DFT results

Q: What does DFT-HSE06 give for BSe [R-3m, rhombohedral]?
A: The computed energy gap is 2.65 eV.

Q: What does DFT-HSE06 give for Ba2ZnN2 [I4/mmm] (temperature: 300)?
A: The BTE-calculated κ_latt in the direction of easiest heat flow at room temperature (DFT-HSE06) is 2.65 W/(m K), the Tr(κL)/3 of the isotope-pure crystal at room temperature from the phonon Boltzmann equation with HSE06 is 2.43 W/(m K), the 4-phonon scattering normalised by total scattering for heat-transporting modes at room temperature (phonon Boltzmann equation, HSE06 hybrid DFT) is 19.6 %, the thermal-conductivity-weighted median phonon mean free path at room temperature from HSE06 BTE calculations is 5.6 nm, the lattice contribution to the a-axis thermal conductivity at room temperature (HSE06 + BTE) is 2.29 W/(m K) and the κ_lat along the b axis at room temperature from the phonon Boltzmann equation in HSE06 is 2.29 W/(m K).

Task: estimate the DFT-r2SCAN result for TaW [Imma, orthorhombic].
Answer: E_form -0.11 eV per atom

Q: What does DFT-r2SCAN give for BaSn3 [P63/mmc, hexagonal]?
A: The bulk modulus B0 is 33 GPa.

Q: What does DFT-HSE06 give for Na4IrO4 [I4/m]?
A: The computed Eg^dir is 2.42 eV.

Task: estimate the r2SCAN+rVV10 result for HfPdCuIn [F-43m, cubic].
Answer: plasma frequency anisotropy ωp,mid/ωp,max along the principal axes 1, solar absorptivity of a planar surface 49 %, T_vis (daylight, 200 nm thick film) 0.00 %, LSPR quality factor −ε′/ε″ (λ = 555 nm) 0.00, reflectance (555 nm) 43 % and reflectivity difference ΔR between polarisations at λ = 555 nm 0 points

Q: What does r2SCAN, for the best-conducting or the mean polarisation give for YCu2Si2 [I4/mmm, tetragonal] (remark: above a zero of ε1 at 1.14 eV that is too damped to count)?
A: The ħω_p of the lowest plasmon (most conductive polarisation or polarisation average) is 16.56 eV.

Task: estimate the DFT-r2SCAN result for Ba2NF [R-3m, rhombohedral] (temperature: 300, carriers: electrons, doping: 19).
Answer: n-type power factor anisotropy at room temperature (AMSET, best-axis peak over worst-axis value at the same doping) 1.0, zT_max (n-type, 300 K, assumed κ_lat) 0.34, deformation potential Ξ of the conduction band 2.8 eV, optical dielectric constant (AMSET input) 4.8 and effective polar optical phonon energy 41 meV